Hf3Sr2O8 (space group C2/m, No. 12) / r²SCAN / net spin moment 0.00 Bohr magnetons per atom
VTeSe (space group R3m, No. 160) / r²SCAN+rVV10 / E_form -0.62 eV per atom